anti-Ruddlesden-Popper Ca₄P₂O, (103) surface plane, terminated by a half-occupied layer of Ca, with P beneath, from the bulk band edges by HSE06 → ionisation energy 2.31 eV
monoclinic HfO₂, (11-1) surface plane, O-terminated, with O and O beneath, from the bulk band edges by r2SCAN → ionisation energy 7.21 eV
Ir₂S₃ (Pbcn), (010) surface plane, S-terminated, with 2 S beneath, from the bulk band edges by r2SCAN → ionisation energy 5.91 eV
Ba₂Ca₂BiSbS (I4mm), (112) surface plane, terminated by a half-occupied layer of Ca, with Ba and Sb beneath, from the bulk band edges by HSE06 → ionisation energy 2.74 eV